Calculated properties

isolated neutral Re–Ir diatomic system, lowest electronic state found, relative to the separated-atom limit; scalar-relativistic Hartree-Fock (remark: not checked against measurements; lacks spin-orbit coupling, which matters here); interaction energy (1.8 Å apart): 7.084 eV; interaction energy (2 Å apart): 3.174 eV